ωB97X-D3(BJ) predicts that the exit-channel complex of the gas-phase RuCl2(CO)3 + SiCl3 → RuCl(CO)3 + SiCl4 abstraction (S = 1/2) has a scissile Ru–Cl bond distance of 2.75 angstrom, a Mayer bond order of the reaction's scissile Ru–Cl bond of 0.26, a d(Si–Cl) for the bond formed by the reaction of 2.03 angstrom and a MBO of the Si–Cl bond that forms in the reaction of 1.15.
DD-r2SCAN gives Au on In's site in bixbyite In2O3 (space group Ia-3) (on the In site with 6 O neighbours at a mean 2.19 Å, net spin 1 μB at charge +1 and 0 μB at charge 0, in a metastable form at charge +1) (remark: one charge is never the lowest (negative U)) a (1+/0) donor level above the valence band of 1.49 eV and a (1+/0) donor level below the conduction band of 2.03 eV.
rev-vdW-DF2 gives Al(C2H5)(MeCp) adsorbed on Al-terminated D023-ZrAl3(110) (remark: this method missed its lab check; some starts fell apart, so it may be short-lived) an E_f [reference phases: Al(s), CH4(g), H2(g)] of 6.37 eV.
HSE06 + transition-state theory with a kT/h prefactor gives a germanium dangling bond with two Si back-bonds and one Ge back-bond near the SiO2/Si0.75Ge0.25(001) interface, Si0.75Ge0.25 relaxed (1.4 Å into the Si0.75Ge0.25 from interface 1, total charge +1, reaction: Ge-H + H in a bond of the channel → bare Ge + H2) (remark: one path at one site in one model; the reactants have a lower arrangement; this method missed its lab check) a decadic logarithm of the forward rate constant in 1/s, corrected for zero-point energy, at 125 °C of 4.4 and a decadic logarithm of the forward rate constant in 1/s, corrected for zero-point energy, at 400 °C of 8.1.
RPBE on r2SCAN+rVV10 geometries predicts that the TiN/Al0.67Sc0.33N/TiN stack in short circuit ((0001)-oriented wurtzite film, Ti-terminated (111) electrodes) (8 cation planes thick, ordered alloy with zigzag chains of the rarer cation, rock-salt TiN strained to fit the film, single domain, with 1/3 F added for each outermost cation at its top interface, polarized toward the top interface) (remark: not checked against measurements; the electrode is strained by up to 5.6%) has a ΔΦ_Bn (top interface, vs. stoichiometric interface) of -0.49 eV.
DFT-r2SCAN gives an O atom (neighbours Zn at 1.90 Å (which has 4 O), Zn at 1.93 Å (3 O), Zn at 1.98 Å (2 O); 2.61 Å from the defect) at an O vacancy with one H 2.9 Å away (charge -1; as H on metal; the missing O was bonded to 1 Ga and 3 Zn; the metals nearest to the vacant site are Zn at 1.7 Å, Ga at 1.7 Å, Zn at 1.7 Å, Zn at 2.6 Å and Zn at 2.9 Å) in In-Ga-Zn oxide (amorphous, 1:3:6 metal atomic ratio) (remark: not checked against measurements; a learned potential made the glass; metals trap two of the electrons, and in HSE06 such forms are almost never as stable as charge +1; without the cell's charged background, about 0.2 eV higher per unit of positive charge; with the core hole its sign may differ) an O 1s XPS binding energy shift (initial-state approximation) referenced to the mean of all O sites in the defect-free film of -0.81 eV and an initial-state O 1s core-level shift (CLS) from the same atom's binding energy in the pristine structure of -0.65 eV.
ωB97M-V/SMD//B3LYP-D4 gives HCl-assisted aqueous H2O2 oxidation of Si-H in the Si(SiH3)F2-H model cluster of silicon (3 additional explicit water molecules, 1 M preassociated etchant, stepwise oxidation) (remark: this method missed its lab check; in ωB97M-V/SMD it lies below a neighboring minimum, so is no barrier from that side) a free energy of TS1 (Si–O formation with H transfer) relative to the isolated reactants at 25 °C of 45.9 kJ/mol.
a mean-field microkinetic model on RPBE//rev-vdW-DF2 (worse than guessing on published processes) predicts that thermal ALD of TiN on N/Ti-terminated TiN(100) from Ti(CH3)2Cp2, then NH3, then H2 (doses: 10 Pa for 2 s then 100 Pa for 10 s then 100 Pa for 10 s, with 5 s purges) (remark: this model missed its lab check; the model lacks some of a nitride's states, so a lack of growth may be false; the model has no sink for the precursor's carbon, so any that stays limits growth; no growth of TiN; that may be false, as this functional puts deposition too far uphill) has a net N GPC at 100 °C of 0.00 atoms/nm², a net Ti GPC at 100 °C of 0.00 atoms/nm², a net N GPC at 200 °C of 0.00 atoms/nm², a net Ti GPC at 200 °C of 0.00 atoms/nm², a net N GPC at 300 °C of 0.00 atoms/nm² and a net Ti GPC at 300 °C of 0.00 atoms/nm².
DD-PBE0 on HSE06 geometries predicts that F on C's site next to Si on C's site in 4H-SiC (space group P63mc) (4H polytype, charge 0, spin 1/2, on the quasi-cubic site of C and the quasi-cubic site of C, about C1 symmetry, nucleus: Si with 4 Si at 2.17 to 2.21 Å, part of the defect, 3.51 Å from the atom with the most spin) has an atomic spin population (Voronoi partitioning) of 0.015 electrons.
RPBE//rev-vdW-DF2 predicts that the reaction cod* → cyclo[CH2CH2CHCHCH2CHCHCH]* + H* on Al/Cu-terminated η2-CuAl(001) (axes b < c < a) (cod: 1,5-cyclooctadiene) (remark: not checked against measurements) has a ΔE_rxn (species adsorbed separately) of 0.57 eV.
r2SCAN+rVV10 predicts that the etch step *AsH + HF(g) → F (on 1 Ga) + *AsH-H (HF splitting its H-F bond; once the site has reacted with 1 HF) on clean GaAs(110) (1.35 nm² surface cell) (remark: not checked against measurements) has a pre-reaction adsorption energy (negative = favorable) of -0.97 eV and a product energy relative to the separated reactants of -0.07 eV.
HSE06 (relaxed in HSE06) predicts that interstitial oxygen in amorphous indium zinc oxide (In:Zn = 1:3) (at a site where it rests at charge 0 as a peroxide ion, with O bonded to Zn at 1.94 Å, Zn at 2.09 Å, In at 2.42 Å, and O bonded to Zn at 2.01 Å, In at 2.16 Å, Zn at 2.50 Å, Fermi level at the conduction band minimum, against ½O2) (remark: a learned potential made the glass; not checked against measurements, and a related check on crystals missed; one site in one model) has a formation energy in charge state -2 of 0.11 eV.